Simulation summary

At the DD-RSH-CAM with spin-orbit coupling level, rhombohedral BSe (space group R-3m) shows a calculated minimum direct energy gap less the fundamental gap with the dielectric-dependent range-separated hybrid DD-RSH-CAM of 1.14 eV. At the DD-RSH-CAM with spin-orbit coupling level, trigonal BaCu₂SnS₄ (space group P3₁21) shows a calculated minimum direct energy gap less the fundamental gap with the dielectric-dependent range-separated hybrid DD-RSH-CAM of 0.02 eV. At the DD-RSH-CAM with spin-orbit coupling level, trigonal Ag₂InAlO₄ (space group P-3m1) shows a calculated minimum direct energy gap less the fundamental gap with the dielectric-dependent range-separated hybrid DD-RSH-CAM of 0.98 eV. According to DD-RSH-CAM with spin-orbit coupling, wolframite InTaO₄ has a calculated minimum direct energy gap less the fundamental gap with the dielectric-dependent range-separated hybrid DD-RSH-CAM of 0.17 eV. According to DD-RSH-CAM with spin-orbit coupling, trigonal Mg₄HgSe₅ (space group P3m1) has a calculated minimum direct energy gap less the fundamental gap with the dielectric-dependent range-separated hybrid DD-RSH-CAM of 0.00 eV. According to DD-RSH-CAM with spin-orbit coupling, As4Se3 (space group Pnma) has a calculated minimum direct energy gap less the fundamental gap with the dielectric-dependent range-separated hybrid DD-RSH-CAM of 0.00 eV.